Simulation summary

| Formula | Space group | Case | Method | Remark | Result | experiment |
|---|---|---|---|---|---|---|
| (1 0 0) Co<sub>3</sub>Si surface | Pmmn | 4.0 Å thin film | r²SCAN+rVV10 | - | surface energy 2.14 J m⁻² | - |
| 3R-LaCuO<sub>2</sub> | - | P at the Cu position, 1 out of 8 | r²SCAN | - | substitutional energy -0.39 eV | - |
| InGaZnO4 | R3m | Mn substituting for Ga, 1 in 4 | HISS | - | calculated maximum bandgap in the neighbourhood of the Fermi energy 4.151 eV; calculated gap between the highest occupied and lowest unoccupied levels 4.151 eV; cell spin magnetic moment 4 μB; highest spin magnetic moment among all atomic sites 3.469 μB | undoped InGaZnO4 (phase not stated): band gap = 3.4 eV |
| FeCuO | P4/nmm | (110) surface, 8.0 Å film | GGA-PBEsol | not the ground state; doubtful: the cell, or its vacuum, may be too small for this result | surface energy 0.86 J m⁻² | - |
| ordered Cd<sub>0.8</sub>Hg<sub>0.2</sub>Se<sub>0.2</sub>Te<sub>0.8</sub> | Imm2 | - | HSEsol | - | calculated energy band gap 0.90 eV | - |
| Ti<sub>3</sub>Pd<sub>5</sub> | P4/mmm | Cd at the Ti position (next to 10 Pd and 4 Ti), 1 out of 12 | MACE-MPA-0 (machine-learned potential) | - | substitutional energy 1.24 eV | - |
| (1 0 0) Ba<sub>8</sub>Ca surface | I4/mmm | 19.1 Å thin film | r²SCAN | - | mean nearest-neighbor separation 4.285 Å; height difference between the highest and lowest nuclei in the film 17.55 Å; shortest interatomic distance 4.189 Å | - |
| (0 1 0) LiAg<sub>3</sub>Ru<sub>2</sub>O<sub>6</sub> surface | C2/m | 8.9 Å thin film | HSE12 | - | net magnetization 0.20 μB per atom | - |
| (1 0 0) TiNi<sub>5</sub>Cu<sub>2</sub> surface | I4/mmm | 7.2 Å thin film | r²SCAN+rVV10 | - | work function φ 4.70 eV | - |
| Ir3Rh2 | I4/mmm | - | PET-OMAD-S (machine-learned potential) | - | heat of formation -0.01 eV/atom | - |
| (1 0 0) CsGdTe<sub>4</sub> surface | P4/nbm | 10.2 Å thin film | HISS | - | net magnetization 1.17 μB per atom | - |
| MnCo<sub>2</sub>Sn | P4/mmm | Ge at the Sn position, 12.5% Ge doping | BEEF-vdW | - | average DOS within approximately ±0.4 eV of the Fermi level 0.522 states/eV per atom; spin polarization near the Fermi level 35.48 %; cell spin magnetic moment 40.02 μB; highest spin magnetic moment among all atomic sites 3.208 μB | - |